DFT results

formula; system; method; remark; result
the reaction Al(acac)(CH3)2* → Al(acac)(CH3)* + CH3* on Mo(321); acac: acetylacetonate; r2SCAN+rVV10//rev-vdW-DF2; this method puts whole depositions too far uphill; reaction energy relative to isolated adsorbed species, without coadsorbate interactions -0.49 eV
the reaction CH2CCH* → CH2C* + CH* on Co(0001); -; optB88-vdW//rev-vdW-DF2; not checked against measurements; reaction energy relative to isolated adsorbed species, without coadsorbate interactions 0.26 eV
OH-terminated α-cristobalite SiO2(101), 4.9 single SiOH/nm²; "reaction O-Hf(C5H5)(NMe2)2* → O-Hf(C5H5)(NMeCH2)* + HNMe2 (hydrogen transfer between ligands; following O-H* + HfCp(NMe2)3 → O-Hf(C5H5)(NMe2)2* + HNMe2; the grafted Hf is bonded to one O of the surface), lateral cell area of 1.63 nm²"; HSE06-D3(BJ)//r2SCAN+rVV10; not checked against measurements; "energy of reaction to the separated products, best of the sites examined 1.83 eV; ΔE_r to the adsorbed product state, prior to desorption 0.69 eV"
dissociation of adsorbed CH3CH(CH3)CH(CH3)CH3 into adsorbed CH3CH(CH3)C(CH3)CH3 and H on Ru(0001); -; optB88-vdW//rev-vdW-DF2; not checked against measurements; reaction energy relative to isolated adsorbed species, without coadsorbate interactions 0.25 eV
amorphous Al2O3 with 7.2 OH per nm²; "reaction [C6H13S]* + Mo(CO)6 → [C6H13S]Mo(CO)5* + CO at a full inhibitor layer of hexanethiol (bound by HexSH + OH* → C6H13S* + H2O; 4.5 per nm²), 1.11 nm² cell"; ωB97M-V//r2SCAN+rVV10; "not checked against measurements; one patch of a glass that a learned potential made; the slab has a lower form"; "energy change of reaction from isolated reactants to adsorbed products 0.98 eV; ΔE, separated reactants → separated products 0.99 eV"
the reaction WBr3* → WBr2* + Br* on Si-terminated tetragonal WSi2(112); -; RPBE//rev-vdW-DF2; this method puts whole depositions too far uphill; reaction energy relative to isolated adsorbed species, without coadsorbate interactions -0.44 eV
bilayer-stepped 4H-SiC(000-1), otherwise H-saturated; "reaction C2H2(g) → C2H2* (addition to dangling bonds; one C atom bonds to each site) at an atom of a step's edge and the lower terrace's nearest (bare Si and bare C), lateral cell area of 2.62 nm²"; r2SCAN+rVV10; not checked against measurements; overall reaction energy, from the separated reactants to the product -4.76 eV
the reaction Rh(C2H4)2(acac)* + H* → Rh(C2H4)2* + Hacac* on Rh(111); Hacac: acetylacetone (enol), acac: acetylacetonate; RPBE//rev-vdW-DF2; this method puts whole depositions too far uphill; reaction energy relative to isolated adsorbed species, without coadsorbate interactions -0.11 eV
surface reaction MoOCl4(ads) → MoCl4(ads) + O(ads) on the Mo/N-terminated (001) plane of β-Mo2N; -; rev-vdW-DF2; this method puts whole depositions too far uphill; reaction energy relative to isolated adsorbed species, without coadsorbate interactions -0.15 eV
the reaction Ti(NH)I3* → TiNI3* + H* on N/Ti-terminated TiN(100); -; r2SCAN+rVV10//rev-vdW-DF2; this method puts whole depositions too far uphill; reaction energy relative to isolated adsorbed species, without coadsorbate interactions 0.85 eV
a-Si3N4 with coverages of 4.3 nm⁻² for F and 4.3 nm⁻² for NH; "etch step (*N)SiF3 + COF2(g) → *N(COF) + SiF4(g) (COF2 breaking the last Si-N back bond; once the site has reacted with 2 HF), Si site, reactant r(Si-F) = 1.57, 1.58, 1.58 Å and r(Si-N) = 1.67 Å, rupture of the 1.67 Å bond, A_cell = 1.16 nm²"; RPBE//r2SCAN+rVV10; "not checked against measurements; its edge-sharing tetrahedra may be unusually reactive; one patch of a glass that a learned potential made; one site of one small amorphous model; the surface is metastable, as it has a lower form"; "E(separated products) − E(separated reactants) -1.03 eV; energy change on forming the adsorbed products from the separated reactants -0.89 eV; desorption energy of the gas-phase product -0.14 eV"
Si(111) with every top Si atom bearing a single H; etch step (*Si)3SiH + H(g) → (*Si)2SiH2 + *Si• (H• breaking the Si-Si back bond), A = 1.15 nm² per surface cell; r2SCAN+rVV10; not checked against measurements; reaction energy ΔE_r from the isolated reactants to the product -0.81 eV
bond cleavage step SiCl2N(C(CH3)(NCH3))(CH3)* → SiClN(C(CH3)(NCH3))(CH3)* + Cl* on the Si termination of IrSi(011) in the b < a < c setting; -; RPBE//rev-vdW-DF2; not checked against measurements; reaction energy relative to isolated adsorbed species, without coadsorbate interactions -0.94 eV
reaction H2* → 2 H* on Al-terminated RuAl(100) precovered with 14.9 F per nm²; lateral cell area: 1.07 nm²; RPBE//rev-vdW-DF2; "not checked against measurements; the surface itself rearranges"; reaction energy relative to isolated adsorbed species, without coadsorbate interactions -0.42 eV
elementary step SiHOCH3(ad) → CH3O(ad) + SiH(ad) on HfSi(210) terminated by Si atoms (axis order b < c < a); -; r2SCAN+rVV10//rev-vdW-DF2; not checked against measurements; reaction energy relative to isolated adsorbed species, without coadsorbate interactions 0.23 eV
hydroxylated MgO(111) whose bridging OH density is 13.1 nm⁻²; reaction OH* + MeSO3H → O3SMe* + H2O (surface group's replacement), lateral cell area of 0.91 nm²; RPBE//r2SCAN+rVV10; not checked against measurements; "energy of reaction between isolated reactants and isolated products -0.45 eV; pre-desorption reaction energy, from separated reactants to adsorbed products -0.66 eV; E_des of the gaseous product 0.21 eV"
bare AlN(10-10); etch step HF(g) → F (on 1 Al) + H (on 1 N) (HF splitting its H-F bond, starting over Al and N), 0.93 nm² cell; HSE06-D3(BJ)//r2SCAN+rVV10; not checked against measurements; energy of the product state with respect to the non-interacting reactants -3.60 eV
amorphous TiO2 with 4.1 OH per nm²; "reaction C4H12NSi* + H2 → C4H13NSi + H* at a full inhibitor layer of bis(dimethylamino)dimethylsilane (bound by SiMe2(NMe2)2 + H* → SiC4H12N* + C2H7N; 2.0 per nm²), 1.46 nm² cell"; rev-vdW-DF2//r2SCAN+rVV10; "r2SCAN+rVV10 missed its lab check on layers' densities and losses; one patch of a glass that a learned potential made"; "energy change of reaction from isolated reactants to adsorbed products 0.87 eV; ΔE, separated reactants → separated products 1.92 eV; product desorption energy 1.05 eV"
SiI* + H* → HI* + Si* step on the Si-terminated (110) facet of Mo3Si; -; RPBE//rev-vdW-DF2; not checked against measurements; reaction energy relative to isolated adsorbed species, without coadsorbate interactions 0.78 eV
clean (001) surface of C54-TiSi2; "reaction HfCl4 → HfCl3* + Cl* at a full inhibitor layer of bis(dimethylamino)dimethylsilane (bound by SiMe2(NMe2)2 → SiC4H12N* + C2H6N*; 1.3 per nm²), less one molecule per cell,, slab cell with a surface area of 1.57 nm²"; rev-vdW-DF2//r2SCAN+rVV10; "not checked against measurements; its electronic state is in doubt; the slab has a lower form"; energy change of reaction from isolated reactants to adsorbed products -3.44 eV
the reaction CH3CH(CH2)NC(CH3)NC(CH2)CH3* → CH3C(CH2)NC(CH3)N* + CH3CHCH2* on Cu(111); -; optB88-vdW//rev-vdW-DF2; not checked against measurements; reaction energy relative to isolated adsorbed species, without coadsorbate interactions 0.36 eV
the reaction cyclo[C(CH2)CHCHCHCH]* → cyclo[C(CH)CHCHCHCH]* + H* on Ir(111); -; rev-vdW-DF2; not checked against measurements; reaction energy relative to isolated adsorbed species, without coadsorbate interactions 0.59 eV
conversion of adsorbed cyclic CCCHCHCH into adsorbed CCHCHCHC on NiSi2(111) with Si termination; -; r2SCAN+rVV10//rev-vdW-DF2; "not checked against measurements; the surface itself rearranges"; reaction energy relative to isolated adsorbed species, without coadsorbate interactions 1.43 eV
otherwise hydrogen-terminated silicon (001)-(2×1) with one tin atom just below the adsorption site; reaction Cl* + H* → HCl(g) (recombinative desorption) at the two atoms of one dimer (Si-Cl and Si-H), lateral cell area of 2.36 nm²; r2SCAN+rVV10; not checked against measurements; reaction energy with products at infinite separation 2.97 eV